compound  case  theory  length of the breaking O-C bond in the transition state [Å]  magnitude of the imaginary frequency at the transition state in the rigid-slab approximation [1/cm]  Bader charge on the adsorbate in the transition state (net) [e]  change in forward activation energy on including zero-point energy [eV]
dissociation of adsorbed HCOOH into adsorbed CHOH and O on the Ir(111) surface precovered with 1.9 MeCp ligands per nm²  lateral cell area: 1.61 nm²  rev-vdW-DF2  2.06  332  -0.65  -0.03